{"formula": "I adatom on Hf/N-terminated HfN(100)", "xc": "r²SCAN+rVV10//rev-vdW-DF2", "remark": "the same calculation in rev-vdW-DF2 missed its lab check; the program warned about an electronic state", "adsorption energy E_ads (negative = bound) [eV]": -4.06, "formation energy w.r.t. HI(g) + H2(g) [eV]": -2.96}
{"formula": "Si at the Σ9 symmetric tilt grain boundary with [1-10] tilt axis and (221) habit plane in fcc Rh", "case": "solute concentration at the boundary of 1 atom/0.87 nm²", "xc": "PBEsol", "remark": "only its sign in r2SCAN was checked against measurements", "effect of solute on work of separation, per solute atom, Rice-Wang (positive = cohesion-enhancing, negative = embrittling), ground-state solute site on either fracture surface [eV]": -0.44}
{"formula": "reaction Al(N(CH3)2)2* → Al(N(CH3)2)* + N(CH3)2* on Al-terminated θ-CuAl2(001)", "xc": "harmonic transition-state theory on optB88-vdW//rev-vdW-DF2", "remark": "the same calculation in rev-vdW-DF2 missed its lab check on barriers; the surface itself rearranges", "log10 kf(200 °C) in s⁻¹": 5.3, "log10 kf(300 °C) in s⁻¹": 6.7, "log10 kf(400 °C) in s⁻¹": 7.7, "lg(k_rev/s⁻¹) at 300 °C, site-normalised, unit coverages": 9.5}
{"formula": "amorphous Si3N4 surface with 4.3 NH2 nm⁻² and 4.3 NH nm⁻²", "case": "reaction iPrOH → OiPr* + H* (by O-H scission, opening one of the surface's Si-N bonds; iPrOH = isopropanol), 1.16 nm² slab cell, gas phase at 10 Pa", "xc": "transition-state theory on HSE06-D3(BJ)//r²SCAN+rVV10", "remark": "r2SCAN+rVV10 missed its lab check on sticking probabilities; its edge-sharing tetrahedra may be unusually reactive; one patch of a glass that a learned potential made; the product can fall back, so it assumes a further step that takes 1 s; the slab has a lower form", "lg(r_net / s⁻¹) per site, competing pathways excluded, T = 150 °C": -7.2, "lg(r_net / s⁻¹) per site, competing pathways excluded, T = 250 °C": -6.0, "lg(r_net / s⁻¹) per site, competing pathways excluded, T = 350 °C": -5.7, "lg(r_net / s⁻¹) per site, competing pathways excluded, T = 450 °C": -6.6}
{"formula": "the reaction Ti(N(CH3)2)3* → Ti(N(CH3)2)2* + N(CH3)2* on Al-terminated Al3Ti(110)", "xc": "rev-vdW-DF2", "remark": "this method puts whole depositions too far uphill", "ΔEr (each adsorbed species calculated separately) [eV]": -0.11}
{"formula": "Ag at the bcc Mo Σ19 (116)[1-10] symmetric tilt boundary", "case": "solute concentration at the boundary of 1 atom/0.61 nm²", "xc": "PBEsol", "remark": "the same calculation in r2SCAN missed its lab check", "segregation energy at the preferred site with respect to the substitutional position in bulk Mo (negative = exothermic) [eV]": -1.23}
{"formula": "amorphous InGaZnO4 with 6.9 OH/nm²", "case": "reaction O-SnMe3* + H2O → O-SnMe2(OH)* + CH4 (co-reactant's ligand exchange; following O-H* + SnMe4 → O-SnMe3* + CH4; the grafted Sn is bonded to one O of the surface), slab model with a 1.16 nm² lateral cell", "xc": "HSE06-D3(BJ)//r²SCAN+rVV10", "remark": "not checked against measurements; one patch of a glass that a learned potential made", "adsorption energy before reaction (negative if bound) [eV]": -0.69, "ΔE_rxn from the separated reactants to the separated products [eV]": -0.80, "reaction energy from separated reactants to adsorbed products, before desorption [eV]": -0.92, "energy required to desorb the gaseous product [eV]": 0.12}
{"formula": "LuOs2Si2", "sg": "#139", "case": "r2SCAN-relaxed structure", "xc": "LAK", "⟨vF⟩ [×10⁵ m/s]": 5.32}
{"formula": "zinc-blende Si0.5Ge0.5", "case": "Cu on the Si site, an ordered alloy, charge -2, spin 1/2, about Cs symmetry, nucleus: Si with 4 Ge at 2.39 to 2.41 Å, 5.96 Å from the atom with the most spin", "xc": "DD-PBE0 on HSE06 geometries", "net unpaired spin inside the atomic Voronoi polyhedron [electrons]": 0.011}
{"formula": "arsenic triselenide", "sg": "#12", "case": "Cu on the As site, 4i site, CN = 6 (Se), mean d = 2.68 Å", "xc": "r²SCAN+rVV10 with HSE06 band edges", "remark": "less sure for a partly filled d or f shell; a charge may not be stable; this method missed its lab check", "(0/2+) transition level above the valence band [eV]": 0.16, "(0/2+) transition level below the conduction band [eV]": 0.90}
{"formula": "bare tungsten(110)", "case": "reaction [C2H3O2]* + HfCl4 → Cl* + [C2H3O2]HfCl3* at a full inhibitor layer of acetic acid (bound by AcOH → C2H3O2* + ½ H2; 7.4 per nm²), 1.48 nm² slab cell, gas phase at 10 Pa", "xc": "transition-state theory on rev-vdW-DF2//r²SCAN+rVV10", "remark": "not checked against measurements; a chelated product may be lower; an unconfirmed saddle; with estimated vibrations", "lg(r_net / s⁻¹) per site, competing pathways excluded, T = 150 °C": -28.0, "lg(r_net / s⁻¹) per site, competing pathways excluded, T = 250 °C": -22.9, "lg(r_net / s⁻¹) per site, competing pathways excluded, T = 350 °C": -19.4}
{"formula": "amorphous TiO2 with 4.1 OH per nm²", "case": "reaction [C5H7O2]* + Hf(NMe2)4 → NMe2* + [C5H7O2]Hf(NMe2)3* (Hf(NMe2)4 = tetrakis(dimethylamido)hafnium) at a full inhibitor layer of acetylacetone (enol) (bound by Hacac + OH* → C5H7O2* + H2O; 2.0 per nm²), less one molecule per cell,, 1.46 nm² cell, gas at 10 Pa", "xc": "transition-state theory on HSE06-D3(BJ)//r²SCAN+rVV10", "remark": "not checked against measurements; from a constrained structure, not a true saddle; one patch of a glass that a learned potential made; the product can fall back, so it assumes a further step that takes 1 s; with estimated vibrations", "lg(r_net / s⁻¹) per site, competing pathways excluded, T = 150 °C": -5.5, "lg(r_net / s⁻¹) per site, competing pathways excluded, T = 250 °C": -6.9, "lg(r_net / s⁻¹) per site, competing pathways excluded, T = 350 °C": -9.0}
{"formula": "clean GaN(10-10) surface", "case": "etch step *Ga + *NH2 + HCl(g) → *Ga-Cl + NH3(g) (HCl turning NH2 into NH3; once the site has reacted with 2 HCl), simulation box with 0.99 nm² in-plane area", "xc": "r²SCAN+rVV10", "ΔE_ZPE (separated reactants → separated products) [eV]": 0.03}
{"formula": "amorphous In-Ga-O with In:Ga = 1:2", "case": "O atom (bonded to 2 In and 2 Ga; 3.30 Å from the defect) at an O vacancy holding one H (charge +1; as H on metal; the missing O was bonded to 2 In and 1 Ga; nearest metals Ga at 1.9 Å, In at 2.2 Å, In at 2.4 Å, Ga at 3.0 Å and Ga at 3.4 Å)", "xc": "r2SCAN", "remark": "such values missed their lab check; a learned potential made the glass", "¹⁷O QCC (C_Q) [MHz]": 2.34, "EFG asymmetry parameter η": 0.76}
{"formula": "gaseous HfOCl", "case": "name: chlorooxohafnium", "xc": "ωB97M-V//ωB97X-D3(BJ)", "energy change of the cation on relaxation from the neutral geometry [eV]": -0.13, "negative-ion energy change on relaxing from the neutral's geometry [eV]": -0.06}
{"formula": "Si-N bond-breaking step in wet etching of SiCN (modeled by the Si(CH3)(NH2)2-NHSiH3 cluster) by liquid water", "case": "associative reaction in pure water with 3 more waters included explicitly", "xc": "ωB97M-V/SMD//B3LYP-D4", "remark": "this method missed its lab check; ωB97M-V's Si-N barriers are far below those from measured etch rates", "gas-phase electronic energy component of the Gibbs free energy of activation at 25 °C [kJ/mol]": 27.1, "continuum solvation contribution to the Gibbs energy of activation at 25 °C [kJ/mol]": -4.1, "zero-point energy contribution to the Gibbs free energy of activation at 25 °C [kJ/mol]": 8.0, "thermal enthalpy term in the activation free energy at 25 °C [kJ/mol]": -1.9, "−TΔS‡ at 25 °C [kJ/mol]": 47.5}